According to DFT (r2SCAN), AgCo3 (P63/mmc) has a net spin moment of 1.5 μB/atom.